Simulation summary

r²SCAN predicts that SrPt4P6 (R-3, no. 148) has a magnetic moment per atom of 0.0 Bohr magnetons per atom. r²SCAN predicts that the (010) surface of Cu2HgGeSeS3 (Cm) has a surface energy γ of 0.5 J/m2. HSE06, as a correction to r2SCAN+rVV10 gives a (0001)-oriented In2N2HCl surface (P-3m1, no. 164) an ionisation potential at the HSE06 level of 7.80 eV and a HSE06 electron affinity of the most stable surface of 6.27 eV. r2SCANh predicts that YAlO3 (Pbcm, no. 57) has a magnetic moment per atom of 0.0 Bohr magnetons per atom.